orthorhombic copper diselenide (Pnnm), (010) surface plane, 6.1 Å film; GGA-PBEsol; average DOS within approximately ±0.2 eV of the Fermi level: 0.511 states/eV per atom
ε-iron, (0001) surface plane, 9.6 Å film; LDA (VWN) (remark: doubtful); average DOS within approximately ±0.2 eV of the Fermi level: 1.662 states/eV per atom
cubic magnesium silver antimonide (F-43m); GGA-PBEsol; average DOS within approximately ±0.2 eV of the Fermi level: 0.163 states/eV per atom; average band velocity magnitude at E_F: 7.231 10⁵ m/s
ZrTiSn2Se8 (P2/m), sheet, 1 layer; PBE+D3(BJ); average DOS within approximately ±0.2 eV of the Fermi level: 0.222 states/eV per atom
MnP-type rhodium germanide, (001) surface plane, 6.5 Å film; GGA-PBE (remark: doubtful); average DOS within approximately ±0.2 eV of the Fermi level: 0.337 states/eV per atom
rhombohedral TiTa3C3 (R3m), (11-20) surface plane, 6.1 Å film; GGA-PBE; average DOS within approximately ±0.2 eV of the Fermi level: 0.641 states/eV per atom
orthorhombic ruthenium diboride, (100) surface plane, 5.7 Å film; GGA-PBEsol; average DOS within approximately ±0.2 eV of the Fermi level: 0.357 states/eV per atom
ZrTe2 (P-3m1), sheet, 2 layers; LDA; average DOS within approximately ±0.2 eV of the Fermi level: 0.326 states/eV per atom
In (I4/mmm), (001) surface, 20.2 Å film; r²SCAN (remark: doubtful); average DOS within approximately ±0.2 eV of the Fermi level: 0.399 states/eV per atom
hexagonal zirconium monogermanide (P63/mmc), (10-10) surface plane, 6.6 Å film; GGA-PBE (remark: doubtful); average DOS within approximately ±0.2 eV of the Fermi level: 0.386 states/eV per atom
triiron aluminide, thin film exposing the (110) face, about 8 Å thick; GGA-PBEsol; average DOS within approximately ±0.2 eV of the Fermi level: 1.016 states/eV per atom; spin polarisation in the vicinity of the Fermi level: -47.26 %; maximum atom-resolved spin moment: 2.501 Bohr magnetons
trigonal CoCuAl3 (P3m1), (11-20) surface plane, 4.0 Å film; LDA; average DOS within approximately ±0.2 eV of the Fermi level: 0.784 states/eV per atom
trigonal VMoN2 (P-3m1), (10-10) surface plane, 9.6 Å film; LDA; average DOS within approximately ±0.2 eV of the Fermi level: 0.505 states/eV per atom
orthorhombic YbBiSb (Amm2), (010) surface plane, 9.1 Å film; r²SCAN (remark: doubtful); average DOS within approximately ±0.2 eV of the Fermi level: 0.905 states/eV per atom
dhcp aluminum, (10-10) surface plane, 7.4 Å film; LDA (remark: doubtful); average DOS within approximately ±0.2 eV of the Fermi level: 0.485 states/eV per atom
rhombohedral gallium (R-3m), (0001) surface plane, 18.4 Å film; GGA-PBEsol; average DOS within approximately ±0.2 eV of the Fermi level: 0.414 states/eV per atom
rock-salt niobium carbide, (001) surface plane, 11.1 Å film; r²SCAN; average DOS within approximately ±0.2 eV of the Fermi level: 0.333 states/eV per atom
orthorhombic PtNiGe2 (Pmc21), (010) surface plane, 17.9 Å film; GGA-PBEsol; average DOS within approximately ±0.2 eV of the Fermi level: 0.446 states/eV per atom
MoSeTe (Pmn21), sheet, 1 layer; PBE+D3(BJ); average DOS within approximately ±0.2 eV of the Fermi level: 0.233 states/eV per atom
NiCdSn2, thin film exposing the (10-10) face, about 7 Å thick (on the ordered crystal's own axes), with Ge for the outermost Sn; LDA; average DOS within approximately ±0.2 eV of the Fermi level: 0.488 states/eV per atom
tetragonal Ru2IrCo (I4/mmm), (100) surface plane, 3.7 Å film; GGA-PBE; average DOS within approximately ±0.2 eV of the Fermi level: 2.030 states/eV per atom
vacancy-ordered double perovskite Cs2MoCl6 (Fm-3m), (111) surface, 6.1 Å film; GGA-PBE; average DOS within approximately ±0.2 eV of the Fermi level: 0.801 states/eV per atom; spin polarisation in the vicinity of the Fermi level: 100 %; maximum atom-resolved spin moment: 1.339 Bohr magnetons
hexagonal molybdenum monocarbide (P63/mmc), (10-10) surface plane, 10.0 Å film; GGA-PBE; average DOS within approximately ±0.2 eV of the Fermi level: 0.413 states/eV per atom
tetragonal KNi2Se2 (I4/mmm), (101) surface plane, 11.1 Å film; LDA; average DOS within approximately ±0.2 eV of the Fermi level: 1.117 states/eV per atom